- CdTeO4 (cadmium tellurate) (space group I4_1md, #109): r²SCAN+rVV10 net moment 0.0 μB/atom
- Co4O(PO4)2Cl (space group P-1, #2): r²SCAN+U net moment 0.1 μB/atom
- Sr2TeBr2 (space group P-3m1): r²SCAN+rVV10 net moment 0.0 μB/atom
- LiBeH3 (space group C2/c, #15): DFT-PBE net moment 0.0 μB/atom
- LiMo2F7 (space group C2/m, #12): r²SCAN+U net moment 0.6 μB/atom
- K2Zn3InAs4 (space group Cm, #8): r²SCAN+rVV10 net moment 0.0 μB/atom
- Nb2VN5 (space group C2/m, #12): DFT (r2SCAN) net moment 0.0 μB/atom
- NaTl4O2I (space group P-1): r²SCAN+rVV10 net moment 0.0 μB/atom